DFT results

Crystal; Symmetry; System; Functional; Remark; Result
YThC2; R-3m; -; DFT-r2SCAN; -; calculated VBM–CBM gap 0.00 eV
sodium dithiophosphate; Cmc21; gap: G0W0; G₀W₀@r2SCAN; -; calculated lowest direct QP bandgap (G0W0, before subtracting the exciton binding energy) 5.90 eV
LiScPdPt; F-43m; -; DFT-PBEsol; -; cell volume per atom 15.2 Å^3/atom
LiAgSb; F-43m; -; DFT-r2SCAN; -; enthalpy of formation -0.30 eV/atom
CoRuS4; P21/c; -; DFT (LDA); -; "1/α at 30.4 nm (TDDFT) 43.0 nm; 1/α at 58.4 nm (TDDFT) 7.3 nm; R(30.4 nm) from TDDFT 0.61 %; R(58.4 nm) from TDDFT 31.5 %; α⁻¹(30.4 nm)/α⁻¹(58.4 nm) 5.9"
KNaZnO2; C2/m; -; DD-r2SCANH with spin-orbit coupling; -; calculated VBM–CBM gap 5.02 eV
MgIr2; P63/mmc; -; r2SCAN, from the optical spectrum; -; free-carrier plasma frequency ω_p 4.57 eV
LiTlTe; Pnma; -; r2SCAN+rVV10; -; "density 6.93 g/cm^3; signed distance to the hull of all other phases (positive above) 17 meV/atom; cohesive energy of the solid 2.90 eV/atom"
sodium triborate; I-42d; -; r2SCAN+rVV10; -; "K 35 GPa; G-modulus 22 GPa; E-modulus 54 GPa"
AlICl6; C2; -; DFT-HSE06; -; calculated VBM–CBM gap 3.44 eV
Li2BaGe2; I4/mmm; -; PBEsol with the coupling to phonons; -; Sommerfeld coefficient 9.99 mJ/(mol K²)
InNbO3; R3m; -; DFT-r2SCAN; -; net spin moment 0.00 Bohr magnetons per atom
NbNiTl; F-43m; -; r2SCAN+rVV10; -; enthalpy of formation 0.08 eV/atom
CaIn2Te3; Immm; -; r2SCAN+rVV10; -; "spectral width of the transparent region above the lowest plasmon frequency 0.06 eV; hyperbolic window width ΔE 0.21 eV; chroma 2; CIE L* 70; CIELAB red–green component -2; b* component in CIE L*a*b* color space 0.00"
KScCr2O8; P-3; -; DFT-r2SCAN; without LO-TO splitting; highest Γ-point phonon frequency 1039 cm-1
MgGaAl; Pnma; -; DFT-PBE; -; enthalpy of formation -0.10 eV/atom